formula & symmetry & system & theory & density of states within about 0.4 eV of the Fermi level [states/eV per atom] \\
\hline
InB$_5$N$_4$P$_2$ & Amm2 & - & r2SCAN+rVV10 & 0.119 \\
Ru$_{11}$Mo & R32 & ε_[1$\bar{1}$00] = -0.5%, uniaxial & vdW-DF & 0.920 \\